Simulation summary

r²SCAN on r²SCAN+rVV10 geometries predicts that a Hf atom (in Cl3Hf; bonded to 3 Cl, and to 2 O of the surface) of the adsorbed product of the step HfCl4 → HfCl3* + Cl* on pristine monoclinic HfO2(-111) (adsorption density 0.76 nm⁻²) (remark: the product may have lower forms) has a Bader effective charge of hafnium in the ground state of 2.44 e, a Hf Bader charge (core-hole state, incl. hole charge) of 2.49 e and a number of electrons gained by the adsorbate on core-hole formation from Bader analysis, which overestimates the charge transfer of 0.45.